Calculated properties

vdW-DF3-opt2 run on Zn2Au5Mg (#139) finished: formation energy = -0.31 eV/atom